| crystal | symmetry | method | ΔHf [eV atom⁻¹] | measured |
|---|---|---|---|---|
| GeSeS | I-42d | DFT-PBEsol | -0.26 | - |
| LaMn2ThTe8 | P4mm | r2SCAN+rVV10 | -0.97 | - |
| palladium ditelluride | Pa-3 | DFT-r2SCAN | -0.29 | PdTe2 (P-3m1): formation enthalpy -75.75 kJ/mol, or -0.2617 eV/atom (298.15 K, solution calorimetry) |
| HoCuO3 | Pnma | r2SCAN+U | -2.33 | - |